Simulation summary

At the PBE level, MnAuIn4 (space group I422) shows a net spin moment of 0.6 Bohr magnetons per atom.

According to LDA, a 2D form of CrFeBr6 (space group R3) (thickness of 2 layers) (remark: not the ground state) has a net spin moment of 1.0 Bohr magnetons per atom.

According to PBE, the (110) surface of L10 CoPt (space group P4/mmm) (11.3 Å film) has a net spin moment of 1.2 Bohr magnetons per atom.

At the PBE level, a sheet of Ta3CrTe8 (remark: not the ground state) shows a net spin moment of 0.2 Bohr magnetons per atom.

According to PBEsol, a 2D form of Hf2VSe6 has a net spin moment of 0.1 Bohr magnetons per atom.

According to LDA, a (001)-oriented film of MgMnGe (~13 Å thick) has a net spin moment of 0.6 Bohr magnetons per atom.

At the LDA level, the CrFeTe2 (11-20) surface (space group P-3m1) (4.0 Å thin film) shows a net spin moment of 1.2 Bohr magnetons per atom.

According to PBEsol, the (110) surface of Heusler Ni2MnSn (space group Fm-3m) (4.2 Å film) has a net spin moment of 1.1 Bohr magnetons per atom.

According to PBE, the CoNiAl2 (110) surface (space group P4/mmm) (4.1 Å thin film) has a net spin moment of 0.0 Bohr magnetons per atom.

At the r2SCAN level, FeO (space group P42/mmc) (remark: not the ground state) shows a net spin moment of 2.0 Bohr magnetons per atom.

Measurements on FeB (Pnma) find a saturation moment per atom of 0.56 μB (FeB type, bulk magnetic measurements). According to PW91, B27 FeB has a net spin moment of 0.6 Bohr magnetons per atom.

According to PBEsol, FeCo3 (space group Pmmm) has a net spin moment of 1.8 Bohr magnetons per atom.

At the PBE level, TiAl3O6 (space group R3) shows a net spin moment of 0.1 Bohr magnetons per atom.

According to PBEsol, the Fe2CoNi (110) surface (space group Pmmm) (4.0 Å thin film) has a net spin moment of 1.9 Bohr magnetons per atom.

At the LDA level, hexagonal FeSe (space group P63/mmc) shows a net spin moment of 1.1 Bohr magnetons per atom.

At the LDA (VWN) level, the hcp Co (0001) surface (10.1 Å thin film) shows a net spin moment of 1.7 Bohr magnetons per atom.

According to LDA, the (010) surface of orthorhombic MnCoSi (space group Pnma) (3.6 Å film) has a net spin moment of 1.4 Bohr magnetons per atom.

At the PBE level, VCoCu (space group I4mm) shows a net spin moment of 0.3 Bohr magnetons per atom.

At the PBE level, the MnZn (110) surface (space group Pm-3m) (17.0 Å thin film) (remark: not the ground state) shows a net spin moment of 1.5 Bohr magnetons per atom.

At the PBEsol level, the SrMn2As2 (11-20) surface (space group P-3m1) (5.9 Å thin film) (remark: not the ground state) shows a net spin moment of 1.1 Bohr magnetons per atom.

According to PBE, Fe5PtNi4 (space group Pmmm) has a net spin moment of 1.6 Bohr magnetons per atom.

According to revTPSS, H4MnO2BrCl (space group Cm) (remark: not the ground state) has a net spin moment of 0.6 Bohr magnetons per atom.

According to HSE06, the CsCrS2 (11-20) surface (space group R-3m) (3.7 Å thin film) has a net spin moment of 0.8 Bohr magnetons per atom.

At the BLYP level, a (110)-oriented film of CoSi2 (~8 Å thick, outermost Si replaced by Cu) shows a net spin moment of 0.0 Bohr magnetons per atom.